Task: estimate the PBEsol result for HgMgO8W2 (space group P2).
Answer: hole mass (harmonic mean over directions) 1.997 m_e

Q: What does PBEsol give for O5Sn2Te (space group C2/c)?
A: The hole mass (harmonic mean over directions) is 0.986 m_e.